Calculated properties

Task: estimate the DFT (r2SCAN) result for the (-111) Y24Al7IrO48 surface (P1).
Answer: surface energy 1.12 J/m2

Task: estimate the DFT (r2SCAN) result for the (120) Ag2HgGeSe2S2 surface (Pmn21).
Answer: surface energy 0.19 J/m2

Q: What does r2SCAN+rVV10 give for the (10-2) GeC6P2H18Cl4 surface (P21/c)?
A: The surface energy is 0.13 J/m2.

Q: What does r2SCAN+rVV10 give for the (101) As2Se2S surface (C2/m)?
A: The surface energy is 0.24 J/m2.